KV4O8 (space group Cm)
functional: r²SCAN
highest spin moment of any atom: 1.660 Bohr magnetons

GaCuS2 (space group P-6m2)
functional: SevenNet-0 (machine-learned potential)
remark: doubtful: it includes the strain energy of another functional's geometry
formation enthalpy: -0.26 eV/atom

ordered Hf0.25Zr0.5Ti0.25N (space group Pmm2), -1% biaxial strain parallel to (001)
functional: r²SCAN
mean density of states in a window of roughly ±0.2 eV centred on EF: 0.262 states/eV per atom
strain energy: 4.473 meV/atom
average in-plane normal stress (+ tensile, − compressive): -6.181 GPa

ZrN (space group P63/mmc), -0.5% biaxial strain in the (11-20) plane
functional: r²SCAN
lattice strain perpendicular to the (11-20) planes: 0.274 %